DFT results

r²SCAN on r²SCAN+rVV10 geometries run on bare Ru(0001), intact adsorbed Ta(NMe2)5, coverage 0.99 per nm² (remark: at best metastable, as a reacted form is lower) finished: WF after adsorption = 3.25 eV